Simulation summary

We ran hybrid DFT (HSE06) on Hf3AuCu2Zn3 in P31m and found that its density of states within about 0.4 eV of the Fermi level is 0.463 states/eV per atom. When a neutral lanthanum self-interstitial in La$_{6}$Ga$_{2}$NO in Fm-3m, cubic (30-atom simulation cell) is calculated with MS1, the density of states within about 0.4 eV of the Fermi level is 0.678 states/eV per atom. When a neutral zinc-on-gold antisite defect (next to 1 Zn) in Ba$_{6}$PtAu$_{2}$Zn intermetallic in R3, rhombohedral (30-atom simulation cell) is calculated with DFT (PBEsol), the density of states within about 0.4 eV of the Fermi level is 0.842 states/eV per atom. We ran DFT (PBEsol) on a neutral germanium self-interstitial in yttrium nickel tin germanide (Y$_{2}$Ni$_{4}$SnGe$_{3}$) in P-4m2, tetragonal (30-atom simulation cell) and found that its density of states within about 0.4 eV of the Fermi level is 0.533 states/eV per atom. We ran DFT (r2SCAN) on a hafnium dopant on a zirconium site (8-fold site) in zirconium copper antimonide (Zr$_{5}$CuSb$_{3}$) in P6$_{3}$/mcm, hexagonal (site fraction 1/20) and found that its density of states within about 0.4 eV of the Fermi level is 0.547 states/eV per atom. We ran DFT-LDA on a neutral platinum-on-aluminum antisite defect (next to 6 Al and 8 Ni) in PtNi$_{5}$Al$_{6}$ intermetallic in Pmmm, orthorhombic (24-atom simulation cell) and found that its density of states within about 0.4 eV of the Fermi level is 0.475 states/eV per atom. We ran WC on Na substituting for Sr (next to 6 Au and 12 Pd) in Sr2Pd5Au5 in Pmmm (1 in 4) and found that its density of states within about 0.4 eV of the Fermi level is 0.516 states/eV per atom. We ran r2SCAN+D3(BJ)+SOC on IrPt$_{4}$Pd$_{3}$ intermetallic in C2/m, monoclinic and found that its density of states within about 0.4 eV of the Fermi level is 1.314 states/eV per atom. When tantalum tungsten vanadium sulfide (TaWV$_{2}$S$_{8}$) in P-6m2, hexagonal is calculated with r2SCAN+D3(BJ), the density of states within about 0.4 eV of the Fermi level is 0.269 states/eV per atom, the spin polarisation near the Fermi level is -33.96 % and the largest spin moment on one atom is 0.978 μB. When V$_{2}$Co$_{3}$Pt intermetallic in Cmmm, orthorhombic is calculated with AM05, the density of states within about 0.4 eV of the Fermi level is 1.104 states/eV per atom. We ran HSE03 on a neutral Ba interstitial in Ba2IrO6 in Fm-3m (72-atom cell) and found that its density of states within about 0.4 eV of the Fermi level is 0.543 states/eV per atom. When a neutral vacant phosphorus site (next to 6 Ru and 3 Zr) in zirconium ruthenium phosphide in P31m, trigonal (27-atom simulation cell) is calculated with DFT (PBEsol), the density of states within about 0.4 eV of the Fermi level is 0.478 states/eV per atom. When Ba$_{2}$SrFeSn$_{2}$O$_{9}$ in P3m1, trigonal is calculated with hybrid DFT (HSE06), the density of states within about 0.4 eV of the Fermi level is 0.077 states/eV per atom, the spin polarisation near the Fermi level is 99.34 % and the largest spin moment on one atom is 3.763 μB. When an yttrium dopant on a lanthanum site in rhombohedral lanthanum cobaltite (site fraction 1/8) is calculated with DFT (PBEsol), the density of states within about 0.4 eV of the Fermi level is 0.649 states/eV per atom. When NbSi7C8 in P-4m2 is calculated with r2SCAN+D3(BJ)-ATM+SOC, the density of states within about 0.4 eV of the Fermi level is 0.262 states/eV per atom. When hafnium titanium selenide (HfTiSe$_{4}$) in P-3m1, trigonal is calculated with rVV10, the density of states within about 0.4 eV of the Fermi level is 0.310 states/eV per atom.